First-principles data

Cs3AcU2Se6 in C2/m | r2SCAN+rVV10 shifted to the HSE06 gap | nb(589 nm): 1.87 | refractive index at 589 nm for light polarized at 8° to a: 1.99 | refractive index n for 589 nm light polarised almost normal to the a–b plane: 2.24
SrRuIrSn2 in P4/nmm | DFT (r2SCAN) | D(EF): 0.63 per eV per atom